substitutional Mo on the Al sublattice at the NiAl(110)/N-terminated wurtzite AlN(000-1) coincidence interface (area per solute 0.93 nm², supercell with 8:11 surface cells, rotation angle 12.4°, in-plane strains in AlN of 3.7% and -2.7%) was studied in r2SCAN (remark: not checked against measurements; an idealized interface, with no sites tried inside the AlN; the conductor would break within itself first), where its E_seg,FS (substitutional site in bulk NiAl, solute on the NiAl fracture surface, negative if favourable) equals -0.60 eV.